With ωB97M-V//r²SCAN+rVV10, we obtain for the reaction O-H* + AlEt3 → O-AlEt2* + C2H6 (first ligand exchange) on monoclinic HfO₂(1̄11) with hydroxyl coverages of 2.3 OH/nm² (terminal) and 2.3 OH/nm² (bridging) (1.31 nm² cell) (remark: not checked against measurements; includes a rearrangement after desorption; other bonds change too) an E_des of the gaseous product of -0.52 eV.

With RPBE//r²SCAN+rVV10, we obtain for the reaction H* + H* → H2(g) (recombinative desorption) at neighbouring atoms of two dimers in one row (Si-H and Si-H) on otherwise clean Si0.5Ge0.5(001)-2×1, strained to the lattice of Si (−2.0%) (2.36 nm² cell) (remark: not checked against measurements; includes a rearrangement after desorption; one random arrangement of the alloy) an E_des of the gaseous product of -0.13 eV.

Calculations on the reaction O-H* + Hf(NEt2)4 → O-Hf(NEt2)3* + HNEt2 (first ligand exchange) on α-cristobalite SiO₂(101) with 4.9 Q3 silanols (single Si-OH) per nm² (1.63 nm² cell) with rev-vdW-DF2//r²SCAN+rVV10 (remark: not checked against measurements; includes a rearrangement after desorption; other bonds change too) yield an E_des of the gaseous product of -0.52 eV.

Calculations on the etch step *In + *PH2 + HCl(g) → *In-Cl + PH3(g) (HCl turning PH2 into PH3; once the site has reacted with 2 HCl) on clean InP(110) (1.47 nm² cell) with rev-vdW-DF2//r²SCAN+rVV10 (remark: not checked against measurements; a better way to the gas may need less; the reference surface relaxed to a lower form) yield a desorption energy (E_des) of the gas-phase product of 0.06 eV.